Simulation summary

| formula | space group | method | computed electronic band gap [eV] |
|---|---|---|---|
| ordered SrBr1.5Cl0.5 | P-4m2, tetragonal | HSE06 | 5.29 |
| Cd4Se3Te | Pmm2 | PBE0-1/3 | 2.46 |